Calculated properties

ωB97X-D3(BJ) predicts that the silyl-transfer reaction TiF4 + Si2H6 → Ti(SiH3)F3 + SiH3F in the gas phase has a first reactant's reacting Ti–F bond length of 1.74 Å, a Mayer bond order of the reacting Ti-F bond in the first reactant of 0.98, a Hirshfeld atomic charge on titanium in reactant 1 of 0.84 e, a length of the reacting Si–Si bond in the second reactant of 2.33 Å, an order of the reacting silicon-silicon bond in the second reactant from Mayer analysis of 0.95 and a Hirshfeld stockholder charge on the Si atom where the second reactant reacts of 0.2 e. ωB97X-D3(BJ) gives gaseous TiF(OH)2⁺ (singlet, cation of: fluorodihydroxotitanium) a d(Ti–F) of 1.719 Å, a Ti–O interatomic distance (central atom to ligand) of 1.712 Å, a F–Ti–O angle of 114 ° and an oxygen–titanium–oxygen angle of 116 °. ωB97X-D3(BJ) predicts that gaseous TiF2(NMe2)2⁺ (doublet, cation of: bis(dimethylamido)difluorotitanium) has a Ti–F interatomic distance (central atom to ligand) of 1.751 Å, a smallest titanium–nitrogen internuclear separation (central atom to ligand) of 1.841 Å, a longest Ti–N distance from the central atom to a ligand of 2.011 Å, a fluorine–titanium–fluorine angle of 124 °, a smallest angle between Ti–F and Ti–N bonds at the same Ti atom of 105 ° and a maximum F–Ti–N valence angle of 111 °. ωB97X-D3(BJ) predicts that the insertion reaction TiF4 + SiCl2 → Ti(SiCl2F)F3 in the gas phase has a distance in the product between the formerly bonded Ti and F atoms of 3.49 Å, a Mayer bond order of the broken Ti-F bond in the product of 0.03, a length of the newly formed Ti–Si bond in the product of 2.54 Å, a MBO of the newly formed Ti–Si bond in the product of 0.93, a length of the newly formed Si–F bond in the product of 1.59 Å and a MBO of the newly formed Si–F bond in the product of 1.17.